r²SCAN predicts that the Ag_Cu–Cl_Cu defect pair in cubic copper (Cu) (space group Fm-3m) (108-site supercell, pair separation 4.34 Å, lattice-site separation 4.37 Å, 2 common host neighbors) (remark: this method missed its lab check on indium's pairs in Cu and Ag) has a binding energy of the complex (positive if association is favoured) of 0.002 eV.